Calculated properties

With LDA, we obtain for a sheet of HfSnSe4 a WF of 6.14 eV.
Calculations on a freestanding sheet of V$_2$MoS$_6$ (keeping the W$_2$MoS$_6$ lattice) with GGA-PBEsol yield a WF of 5.89 eV.
With rSCAN, we obtain for a freestanding sheet of Ga$_2$Se$_2$Te (remark: doubtful) a WF of 5.61 eV.
Calculations on a freestanding sheet of Zr$_2$WHfSe$_8$ with LDA yield a WF of 5.33 eV.